Calculated properties

Task: estimate the HISS result for the (110) surface of Ir3Ni (P4/mmm) (3.8 Å film) (remark: doubtful: it includes the strain energy of another functional's geometry).
Answer: surface energy 3.41 J m⁻²